DFT results

| crystal | space group | functional | result |
|---|---|---|---|
| Sn$_8$CuAu | C222 | DFT-PBE | a-axis lattice constant 6.542 angstrom; lattice parameter b 11.80 angstrom; cell parameter along the c axis 6.574 angstrom; mass per unit volume 7.917 g/cm^3; mean distance to the closest neighbouring atom 2.820 angstrom; shortest interatomic contact 2.807 angstrom |
| phenacite-type Ge$_3$N$_4$ | - | PBE0@PBE | calculated band gap E$_g$ 3.87 eV |